1. β-Sn (I41/amd), -3% uniaxial strain along [110]: DFT (PBEsol) electronic DOS in a window of about ±0.2 eV centered on the Fermi energy 0.465 states/eV per atom, average band velocity magnitude at E$_F$ 12.85 10⁵ m/s, Drude plasma energy ħω_p averaged over directions 9.118 eV, (ρλ)_avg over directions 8.317 10⁻¹⁶ Ω m², E$_{strained}$ − E$_{unstrained}$ 4.896 meV per atom, uniaxial stress (tension positive) -2.121 GPa
2. orthorhombic CaLaPdZn (Amm2, #38): OFR2 electronic DOS in a window of about ±0.2 eV centered on the Fermi energy 0.758 states/eV per atom, average band velocity magnitude at E$_F$ 3.272 10⁵ m/s
3. B1 lanthanum monoselenide: DFT (PBEsol) electronic DOS in a window of about ±0.2 eV centered on the Fermi energy 0.596 states/eV per atom, average band velocity magnitude at E$_F$ 6.860 10⁵ m/s, G$_{VRH}$ 34.65 GPa, VRH-averaged elastic modulus E 90.55 GPa, elastic constant C$_{11}$ 195.8 GPa, elastic constant C$_{12}$ 19.18 GPa
4. tetragonal Ti$_2$PdNiZn$_2$In$_2$ (P$\bar{4}$m2, #115), at the lattice parameters of Zr$_2$PdNiZn$_2$In$_2$: hybrid DFT (HSE06) electronic DOS in a window of about ±0.2 eV centered on the Fermi energy 0.390 states/eV per atom
5. Mg2LaPt2 (I4/mmm): DFT (PBEsol) electronic DOS in a window of about ±0.2 eV centered on the Fermi energy 0.446 states/eV per atom, G$_{VRH}$ 22.38 GPa, VRH-averaged elastic modulus E 62.13 GPa, elastic constant C$_{11}$ 116.2 GPa, elastic constant C$_{12}$ 74.51 GPa, elastic constant C$_{13}$ 75.96 GPa
6. tetragonal Ta$_3$Tl (P4/mmm, #123): vdW-DF3-opt1 electronic DOS in a window of about ±0.2 eV centered on the Fermi energy 0.522 states/eV per atom, average band velocity magnitude at E$_F$ 3.705 10⁵ m/s
7. Nb6MoW3 (Amm2): rev-vdW-DF2 electronic DOS in a window of about ±0.2 eV centered on the Fermi energy 0.778 states/eV per atom
8. orthorhombic TiV$_2$RuN$_2$ (Imm2, #44): DFT (r2SCAN) electronic DOS in a window of about ±0.2 eV centered on the Fermi energy 0.594 states/eV per atom, Drude plasma energy ħω_p averaged over directions 2.518 eV, (ρλ)_avg over directions 18.46 10⁻¹⁶ Ω m²